Computed values

Task: estimate the GGA-PBEsol result for a neutral Nb-on-Al antisite defect (next to 8 Al, 1 Nb, 1 Ti and 2 W) in TiNb<sub>2</sub>WAl<sub>12</sub> (Cmm2) (48-atom cell).
Answer: density of states within about 0.4 eV of the Fermi energy 0.281 states/eV per atom

Task: estimate the DFT-LDA result for Nb on the Ti site in ordered Zr<sub>0.5</sub>Ti<sub>0.5</sub>B<sub>2</sub> (P6/mmm) (25% Nb).
Answer: density of states within about 0.4 eV of the Fermi energy 0.163 states/eV per atom

Q: What does revTPSS give for Bi on the Nb site (site 1 of 2) in ordered Ta<sub>0.25</sub>Nb<sub>0.75</sub>N (Imm2) (16.7% Bi)?
A: The density of states within about 0.4 eV of the Fermi energy is 0.191 states/eV per atom.

Task: estimate the GGA-PBEsol result for a neutral Te vacancy (site 2 of 2) in Y8Si3PTe4 (R-3m) (32-atom cell).
Answer: density of states within about 0.4 eV of the Fermi energy 0.334 states/eV per atom

Task: estimate the HSE result for Ba<sub>2</sub>SrAg (R3m).
Answer: density of states within about 0.4 eV of the Fermi energy 1.031 states/eV per atom

Q: What does revTPSS give for TiAl<sub>3</sub>Ir<sub>4</sub>Co<sub>16</sub> (P-43m) (remark: doubtful)?
A: The density of states within about 0.4 eV of the Fermi energy is 1.108 states/eV per atom, the spin polarization P close to the Fermi level is -62.17 % and the largest local spin magnetic moment μ<sub>spin</sub> is 1.606 μ_B.

Task: estimate the optPBE-vdW result for a neutral Au vacancy in NiAuIn4 (P4/mmm) (24-atom cell).
Answer: density of states within about 0.4 eV of the Fermi energy 0.476 states/eV per atom

Task: estimate the HSE result for a neutral Pd vacancy (site 4 of 5) in ordered Zr<sub>0.5</sub>Ti<sub>0.5</sub>Pd<sub>7</sub> (P4/mmm) (32-atom cell).
Answer: density of states within about 0.4 eV of the Fermi energy 0.520 states/eV per atom